Compound & Case & Functional & Remark & avg. cation Bader charge, cation plane no. 7 [e] & avg. cation Bader charge, cation plane no. 8 [e] \\
\hline
MFM capacitor at V = 0 (film: Pca21 HfO2 (001), both electrodes: W (110)) & 8 cation planes thick, bcc W strained to fit the film, abrupt single-domain model, polarization counted from cubic fluorite, with 1/2 H added for each outermost cation at its top interface, polarized away from the top interface, planes counted from the interface that the polarization points away from & r2SCAN+rVV10 & not checked against measurements & 2.65 & 2.29 \\
a shorted capacitor of polar (Pca21) HfO2 (001) between Si-ended MoSi2(001) electrodes & 8 cation planes thick, tetragonal MoSi2 strained to fit the film, abrupt single-domain model, polarization counted from cubic fluorite, polarized from bottom to top, with one O moved from the film's outermost layer into the electrode at the top interface, one per 52 Å², neutral cell, planes counted from the interface that the polarization points away from & r2SCAN+rVV10 & not checked against measurements & 2.65 & 2.25 \\